{"compound": "amorphous HfO2 with 6.7 OH per nm²", "system": "reaction [C8H17O3P]H* + HfCp(NMe2)3 → [C8H17O3P]Hf(C5H5)(NMe2)2* + HNMe2 (HfCp(NMe2)3 = (cyclopentadienyl)tris(dimethylamido)hafnium) at a full inhibitor layer of octylphosphonic acid (bound by OctPO3H2 + OH* → PC8H17O3* + H* + H2O; 5.0 per nm²), 1.19 nm² cell, gas at 10 Pa", "method": "transition-state theory on optB88-vdW//r²SCAN+rVV10", "remark": "not checked against measurements; from a constrained structure, not a true saddle; one patch of a glass that a learned potential made; the reference layer relaxed to a lower form; with estimated vibrations", "Arrhenius activation energy for reaction from the adsorbed state (250 °C) [eV]": 7.95, "log10 of the forward rate constant from the adsorbed state (s⁻¹) at 250 °C": -68.5, "lg of the reactive collision probability at the surface at 250 °C": -80.4}
{"compound": "α-cristobalite SiO2(101) with 4.9 single silanols per nm²", "system": "tricarbonyl(trimethylenemethane)ruthenium adsorbed on a full inhibitor layer of (dimethylamino)trimethylsilane (bound by SiMe3(NMe2) + H* → SiC3H9* + C2H7N; 2.5 per nm²), less one molecule per cell,, 1.63 nm² cell", "method": "r²SCAN+rVV10", "closest O···H contact, O of the molecule to H of the surface [Å]": 2.27, "height of the precursor Ru atom above the topmost heavy atom of the undisturbed layer [Å]": 0.5, "Bader net charge of the adsorbate [e]": 0.01}
{"compound": "W(110) (clean surface)", "system": "reaction WOCl4 → WOCl3* + Cl* at a full inhibitor layer of aniline (bound by aniline → C6H6N* + ½ H2; 2.7 per nm²), 1.48 nm² surface unit cell, gas-phase pressure of 10 Pa", "method": "transition-state theory on r²SCAN+rVV10", "remark": "not checked against measurements; each molecule is taken to wait as the bound ion; from a constrained structure, not a true saddle; the adsorbed precursor is ionized, so this holds only at about one per cell; with estimated vibrations", "Arrhenius activation energy for reaction from the adsorbed state (400 °C) [eV]": 0.46, "log₁₀ of the Arrhenius prefactor for the surface reaction starting from the adsorbed state, in s⁻¹, at 400 °C": 12.2, "log10 of the forward rate constant from the adsorbed state (s⁻¹) at 400 °C": 8.8, "log10 of the forward turnover frequency in s⁻¹ at 400 °C, neglecting the reverse reaction": 4.0}
{"compound": "bare TiN(100)", "system": "reaction [C4H3S]* + Mo(CO)6 → [C4H3S]Mo(CO)5* + CO at a full inhibitor layer of thiophene (bound by thiophene → C4H3S* + ½ H2; 3.9 per nm²), 1.78 nm² cell, gas at 10 Pa", "method": "transition-state theory on optB88-vdW//r²SCAN+rVV10", "remark": "not checked against measurements; other bonds change too; with estimated vibrations", "base-10 logarithm of the reverse rate coefficient in s⁻¹ at 250 °C": 12.9}